[ωB97X-D3(BJ)] gaseous CCl2BrI, name: bromodichloroiodomethane: ZPE correction = 0.232 eV, ω_min (harmonic) = 136 1/cm, ω_max (harmonic) = 816 1/cm
[optB88-vdW//r2SCAN+rVV10] wz-CoO(0001) with 5.7 bridging OH nm⁻², as a model of the native oxide on cobalt, reaction [C2H3O2]* + MoO2Cl2 → Cl* + [C2H3O2]MoO2Cl* at a full inhibitor layer of acetic acid (bound by AcOH + OH* → C2H3O2* + H2O; 5.7 per nm²), less one molecule per cell,, 1.40 nm² supercell (remark: not checked against measurements; from a constrained structure, not a true saddle; this method nearly closes the oxide's gap): apparent barrier (transition state vs. separated reactants) = -0.36 eV, activation energy E_a referenced to the adsorbed state = 1.51 eV
[r2SCAN ΔSCF on r2SCAN+rVV10 geometries] am-SiO₂ with a surface OH concentration of 4.1 per nm², C atom (in a molecule with no bond to the surface; bonded to 2 H and 2 C; 1.3 Å below the adsorbate-free surface's top heavy atom) of intact adsorbed BuSH, 0.69 nm⁻² coverage (remark: its lab check passed, but had no case like this; one small patch, and a learned potential made the glass; the surface is metastable, as it has a lower form): C 1s XPS peak position on a binding-energy scale zeroed at the adsorbate-free surface's vacuum level and calibrated with one measured line = 289.86 eV
[rev-vdW-DF2] reaction Ru(chd)(CO)2* → Ru(chd)(CO)* + CO* on Al-terminated RuAl(100), chd: 1,3-cyclohexadiene (remark: this method puts whole depositions too far uphill): Δ_rE for separately adsorbed species = 0.47 eV
[r2SCAN meta-GGA] Si-I, nitrogen interstitial, charge -1, C2 symmetry, local vibrational mode: the highest of 2, an asymmetric Si-N-Si stretch: wave number within the harmonic approximation = 1221 1/cm, harmonic vibrational frequency (64-site supercell, single k-point) = 1197 1/cm, harmonic vibrational frequency with the defect's ¹⁴N replaced by ¹⁵N = 1188 1/cm
[r2SCAN on r2SCAN+rVV10 geometries] a-Si:H with 10 at.% H (H₁₂Si₁₀₈ model), reaction Si-Si + H2 → Si-H + H-Si of one molecule with one Si-Si bond, one scissile bond of 2.37 Å, chosen for a low-energy TS, Si under attack linked to 4 Si, leaving-group Si linked to 4 Si at 84°, 121° and 131° to the scissile bond (remark: not checked against measurements; a learned potential made the glass; some cells of the glass have a lower form): insertion energy of the intact molecule from the gas phase to a site beside the bond in the empty glass = 0.31 eV
[TASK on r2SCAN geometries] Ge (Fd-3m) with B on 0.781% of the Ge sites (3.4×10²⁰ cm⁻³), periodic array of neutral dopants, at the undoped r2SCAN lattice, no spin-orbit coupling, conduction band edge taken at L (remark: the same calculation in HSE06 missed its lab check; the band edge that is followed isn't the host's outermost in this method): calculated band gap change of the undoped host at the same hole concentration in a jellium background = 0.004 eV
[PBE0-D3(BJ)//ωB97X-D3(BJ)] gas-phase dissociative electron attachment e⁻ + V(OMe)2 → V(OMe)⁻ + OCH3 (remark: not checked against measurements): 0 K thermochemical threshold energy = 4.07 eV
[r2SCAN meta-GGA] Os₂Al₃ (#139), O substituting for Os in an off-center position (remark: not checked against measurements): ΔE_f relative to the most stable O site (Os-rich limit set by E_f = 0 for a native defect) = 0.00 eV, ΔE_f relative to the most stable O site (Al-rich limit set by E_f = 0 for a native defect) = 0.00 eV, formation energy relative to the most stable O site, at the midpoint of the chemical potential range = 0.00 eV
[optB86b-vdW on r2SCAN geometries] NiAl (#221), neutral nickel vacancy (remark: not checked against measurements): formation energy with μ_Ni = E_bulk(Ni) = 1.06 eV
[GGA-PBEsol] stack of monoclinic HfO2(001) between TiN(111) electrodes, the stack's interface 2 (remark: one small model of the interface; the same calculation in HSE06 failed its lab check): n-type Schottky barrier height (metal Fermi level to oxide CBM) = 0.72 eV
[rev-vdW-DF2] pristine AlN(10-10), ordered monolayer of the thiol C8H18S (R-SH → RS* + H*, R = octyl, H* on a surface anion), grafting density 4.32 molecules/nm², 2 per simulation cell (remark: this kind of calculation missed its lab check; such tilts were far too large): avg. tail tilt vs. surface normal = 33.5 degrees
[HSE06 hybrid DFT] wurtzite GaN (P63mc), N on Ga's site, in its lowest form at each charge (remark: not checked against measurements): charge-state +2 relaxation volume, Fermi level pinned to the valence band edge = 0.4 Å³, Ω_rel for q = +2 with E_F at the conduction-band minimum = 12.6 Å³, dE_f/dε_∥ ((001) biaxial strain, tension positive, charge state +2, E_F = E_VBM) = -137 meV/%, strain sensitivity of the defect formation energy under [100] uniaxial tensile stress, signed minimum over orientations (q = +2, Fermi level at VBM) = -101 meV/%, max ∂E_form/∂ε for [100] uniaxial stress, tension positive, maximum taken over orientations, charge state q = +2, ε_F = VBM = 64 meV/%
[RPBE//r2SCAN+rVV10] clean Cu(111) surface, inhibitor layer of pentanenitrile (bound by BuCN → C5H8N* + ½ H2), 1.48 nm² supercell (remark: r2SCAN+rVV10 missed its lab check on layers' densities and losses; the full layer is unfavourable at 200 °C and 100 Pa; this layer may not form): saturation coverage, until sites run out or further molecules gain over 0.5 eV less than the first = 6.1 molecules per nm²
[r2SCAN with semicore states] amorphous mixed oxide of indium, gallium and zinc in the atomic proportions 2:2:1, O atom (bonded to 1 In, 1 Ga and 2 Zn at 1.83 to 2.21 Å), defect-free, melt-quenched sample 6 (remark: such values missed their lab check; a learned potential made the glass): ¹⁷O quadrupolar coupling constant C_Q = -3.72 MHz
[scalar-relativistic PBE0] two-atom system of uncharged Nb and Pt in free space, head-on impact, CM-frame energies, lowest electronic state obtained (remark: not checked against measurements; lacks spin-orbit coupling, which matters here): classical turning point at 1 eV = 1.752 Å, classical turning point at 3 eV = 1.699 Å, classical turning point at 10 eV = 1.579 Å, classical turning point at 30 eV = 1.408 Å, classical turning point at 100 eV = 1.178 Å